{"compound": "an adlayer of CO on Al-terminated θ-CuAl2(001)", "system": "1.46 nm² cell", "method": "RPBE//rev-vdW-DF2", "remark": "not checked against measurements", "mean adsorption energy per adsorbate (negative if bound) (0.7 per nm²) [eV]": -0.22}
{"compound": "an adlayer of PhEt on Mo(111)", "system": "1.2 nm² cell, PhEt: ethylbenzene", "method": "rev-vdW-DF2", "remark": "not checked against measurements", "mean adsorption energy per adsorbate (negative if bound) (0.8 per nm²) [eV]": -2.04, "mean adsorption energy per adsorbate (negative if bound) (1.7 per nm²) [eV]": -1.91, "mean adsorption energy per adsorbate (negative if bound) (2.5 per nm²) [eV]": -1.80, "mean adsorption energy per adsorbate (negative if bound) (3.3 per nm²) [eV]": -1.27}
{"compound": "an adlayer of CH3 on Si-terminated hexagonal MoSi2(10-11)", "system": "1.07 nm² cell", "method": "RPBE//rev-vdW-DF2", "remark": "not checked against measurements; the surface itself rearranges; at best metastable in rev-vdW-DF2", "mean adsorption energy per adsorbate (negative if bound) (12.2 per nm²) [eV]": -1.13}
{"compound": "an adlayer of chd on Rh(111)", "system": "1.01 nm² cell, chd: 1,3-cyclohexadiene", "method": "RPBE//rev-vdW-DF2", "remark": "not checked against measurements", "mean adsorption energy per adsorbate (negative if bound) (1.0 per nm²) [eV]": -0.70, "mean adsorption energy per adsorbate (negative if bound) (2.0 per nm²) [eV]": -0.42, "mean adsorption energy per adsorbate (negative if bound) (3.0 per nm²) [eV]": -0.14}
{"compound": "AlCl adsorbed on Ni(111)", "system": "0.85 nm² cell", "method": "r²SCAN+rVV10//rev-vdW-DF2", "remark": "not checked against measurements; a forced packing, past saturation", "mean adsorption energy per adsorbate (negative if bound) (11.8 per nm²) [eV]": -2.77}
{"compound": "CH2CHCHCH2 adsorbed on Ru(0001)", "system": "1.02 nm² cell", "method": "r²SCAN+rVV10//rev-vdW-DF2", "remark": "a forced packing, past saturation", "mean adsorption energy per adsorbate (negative if bound) (4.9 per nm²) [eV]": -1.40}
{"compound": "adsorbed layer of AlCl on Al-terminated Al3Ta(110)", "system": "1.4 nm² cell", "method": "RPBE//rev-vdW-DF2", "remark": "not checked against measurements", "mean adsorption energy per adsorbate (negative if bound) (4.3 per nm²) [eV]": -1.57, "mean adsorption energy per adsorbate (negative if bound) (5.7 per nm²) [eV]": -1.55, "mean adsorption energy per adsorbate (negative if bound) (8.6 per nm²) [eV]": -1.44, "mean adsorption energy per adsorbate (negative if bound) (10.0 per nm²) [eV]": -1.28, "mean adsorption energy per adsorbate (negative if bound) (12.9 per nm²) [eV]": -0.80}
{"compound": "PF3 adsorbed on Ir(111)", "system": "1.03 nm² cell", "method": "optB88-vdW//rev-vdW-DF2", "remark": "at best metastable in rev-vdW-DF2; a forced packing, past saturation", "mean adsorption energy per adsorbate (negative if bound) (7.8 per nm²) [eV]": -0.24}
{"compound": "an adlayer of PF3 on Al-terminated NiAl(100)", "system": "1.0 nm² cell", "method": "r²SCAN+rVV10//rev-vdW-DF2", "remark": "not checked against measurements", "mean adsorption energy per adsorbate (negative if bound) (1.0 per nm²) [eV]": -2.56, "mean adsorption energy per adsorbate (negative if bound) (2.0 per nm²) [eV]": -2.52, "mean adsorption energy per adsorbate (negative if bound) (3.0 per nm²) [eV]": -2.46}
{"compound": "surface-bound CO on the Si-terminated (112) plane of tetragonal-phase WSi2", "system": "1.24 nm² cell", "method": "r²SCAN+rVV10//rev-vdW-DF2", "remark": "not checked against measurements; the surface itself rearranges; at best metastable in rev-vdW-DF2; lies above a mixture of thinner and denser layers in rev-vdW-DF2", "mean adsorption energy per adsorbate (negative if bound) (9.6 per nm²) [eV]": -0.68}
{"compound": "adsorbed layer of NO on Si-terminated TaSi2(10-12)", "system": "1.53 nm² cell", "method": "rev-vdW-DF2", "remark": "not checked against measurements; the surface itself rearranges; at best metastable in rev-vdW-DF2; the program warned about an electronic state", "mean adsorption energy per adsorbate (negative if bound) (9.8 per nm²) [eV]": -2.09}
{"compound": "an adlayer of N(CH3)3 on W(110)", "system": "1.14 nm² cell", "method": "r²SCAN+rVV10//rev-vdW-DF2", "mean adsorption energy per adsorbate (negative if bound) (0.9 per nm²) [eV]": -1.43, "mean adsorption energy per adsorbate (negative if bound) (1.8 per nm²) [eV]": -1.32, "mean adsorption energy per adsorbate (negative if bound) (2.6 per nm²) [eV]": -1.13, "mean adsorption energy per adsorbate (negative if bound) (3.5 per nm²) [eV]": -1.00}
{"compound": "C6H6-covered Ru/Si-terminated RuSi(110) in the CsCl structure", "system": "1.7 nm² cell", "method": "r²SCAN+rVV10//rev-vdW-DF2", "remark": "not checked against measurements; at best metastable in rev-vdW-DF2; a forced packing, past saturation", "mean adsorption energy per adsorbate (negative if bound) (2.9 per nm²) [eV]": 0.53}
{"compound": "an adlayer of CH3 on Si/Ti-terminated C54-TiSi2(131) (axes a < b < c)", "system": "1.11 nm² cell", "method": "RPBE//rev-vdW-DF2", "remark": "not checked against measurements", "mean adsorption energy per adsorbate (negative if bound) (0.9 per nm²) [eV]": -1.80, "mean adsorption energy per adsorbate (negative if bound) (2.7 per nm²) [eV]": -1.77, "mean adsorption energy per adsorbate (negative if bound) (5.4 per nm²) [eV]": -1.71, "mean adsorption energy per adsorbate (negative if bound) (7.2 per nm²) [eV]": -1.58, "mean adsorption energy per adsorbate (negative if bound) (8.1 per nm²) [eV]": -1.49, "mean adsorption energy per adsorbate (negative if bound) (9.0 per nm²) [eV]": -1.37}
{"compound": "AlF/γ-TiAl(110) (Al-terminated)", "system": "1.37 nm² cell", "method": "RPBE//rev-vdW-DF2", "remark": "not checked against measurements; lies above a mixture of thinner and denser layers in rev-vdW-DF2", "mean adsorption energy per adsorbate (negative if bound) (6.6 per nm²) [eV]": -1.73}
{"compound": "PF3 adsorbed on Pt(111)", "system": "1.29 nm² cell", "method": "r²SCAN+rVV10//rev-vdW-DF2", "remark": "a forced packing, past saturation", "mean adsorption energy per adsorbate (negative if bound) (6.2 per nm²) [eV]": -1.77, "mean adsorption energy per adsorbate (negative if bound) (7.0 per nm²) [eV]": -1.50}